Within r2SCAN+rVV10, CsBaYCl$_{6}$ (P$\bar{3}$1c) is found to have an energy above hull of 88 meV/atom, a cohesive energy of 4.38 eV/atom and a density of 2.82 g/cm³.

Within r²SCAN, CeIrH$_{6}$ (R$\bar{3}$m) is found to have a magnetic moment of 0.12 μB per atom.